r2SCAN meta-GGA gives a substitutional phosphorus impurity at the sulfur site (P_S) (next to 2 Cr) in LaCrS3 [Pnma] (1 of 24 replaced) a M_tot per cell of 23 Bohr magnetons and a maximum atom-resolved spin moment of 2.893 Bohr magnetons.